Simulation summary

tetragonal ThOTe in P4/nmm, tetragonal by r2SCAN, of the electrons alone, at long wavelengths → birefringence 0.249, refractive index 3.124
triclinic LiSb₅S₈ in P-1, triclinic by r2SCAN, of the electrons alone, at long wavelengths → birefringence 0.547, refractive index 3.159